Calculated properties

Cu3Zn2S5(11-20) (R3m, #160) by DFT-r2SCAN => surface formation energy 0.56 J/m²
TaB(150) (Cmcm, #63) by DFT-r2SCAN => surface formation energy 3.68 J/m²
Mg2AsI6F(011) (P-1, #2) by DFT-r2SCAN => surface formation energy 0.10 J/m²
ZnSb2(10-1) (C2/c, #15) by DFT-r2SCAN => surface formation energy 0.44 J/m²
CaIn4Te3(100) (I4/mcm, #140) by DFT-r2SCAN => surface formation energy 0.27 J/m²
ordered In0.2Al0.8As(510) (C222_1, #20) by r²SCAN+rVV10 => surface formation energy 0.91 J/m²
ordered Ti2NbGa0.5Al0.5H(001) (C2, #5) by DFT-r2SCAN => surface formation energy 2.14 J/m²
Cu3GeO4(02-21) (R3m, #160) by DFT-r2SCAN => surface formation energy 0.75 J/m²
Mo2Si3As3SeS3(11-25) (P-6, #174) by r²SCAN+D4 (remark: may be polar) => surface formation energy 0.93 J/m²
K3CuO2F2(107) (Immm, #71) by r²SCAN+rVV10 => surface formation energy 0.44 J/m²
Ge2W2Mo3N4Te6S2 (P3), (0001) surface by DFT-r2SCAN => surface formation energy 0.02 J/m²
YZrPd6(20-21) (P6_3/mmc, #194) by DFT-r2SCAN => surface formation energy 1.81 J/m²